- clean W(110), MoCl5 adsorbed on a full inhibitor layer of benzenethiol (bound by PhSH → C6H5S* + ½ H2; 2.0 per nm²), less one molecule per cell,, A = 1.48 nm² per cell: r2SCAN+rVV10 shortest Mo–W distance between the molecule and the surface (Mo in the molecule, W in the surface) 2.77 Å, Δz of the precursor's Mo from the undisturbed layer's top heavy atom, positive above it 0.0 Å, total Bader charge of the adsorbed molecule -1.89 e